[r2SCAN+U] monoclinic BaCo₂GeO₆ [C2/c, no. 15]: energy of formation = -1.92 eV/atom
[r2SCAN+rVV10] triclinic PtWCl₆ [P1̄, no. 2]: energy of formation = -0.88 eV/atom
[r2SCAN+U] monoclinic Ca₃Co₃Fe₂O₁₂ [Pm, no. 6]: energy of formation = -1.79 eV/atom
[r²SCAN] monoclinic LaYMo₂N₆ [C2/c, no. 15]: energy of formation = -1.06 eV/atom